First-principles data

Crystal; Method; Density of states within about 0.2 eV of the Fermi level [states/eV per atom]; Mean Fermi velocity [10⁵ m/s]
hexagonal NiTe; PBE; 0.553; 5.222